Calculated properties

With r²SCAN+U, we obtain for Cs4TlNp3O12 (I4/mmm) a mean Bader charge (Cs) of 0.86 e, a mean Bader charge (Tl) of 0.85 e, a mean Bader charge (Np) of 2.85 e and a mean Bader charge (O) of -1.07 e.
With r2SCAN, we obtain for Pd$_8$Bi$_2$P (Immm) a mean Bader charge (Pd) of -0.16 e, a mean Bader charge (Bi) of 0.57 e and a mean Bader charge (P) of 0.16 e.
With r2SCAN, we obtain for NaCrVSe$_4$ (Pm) a mean Bader charge (Na) of 0.86 e, a mean Bader charge (Cr) of 1.24 e, a mean Bader charge (V) of 1.45 e and a mean Bader charge (Se) of -0.89 e.
Calculations on Ca$_3$Pd$_2$Bi$_3$ (Cmcm) with r²SCAN+rVV10 yield a mean Bader charge (Ca) of 1.39 e, a mean Bader charge (Pd) of -0.93 e and a mean Bader charge (Bi) of -0.77 e.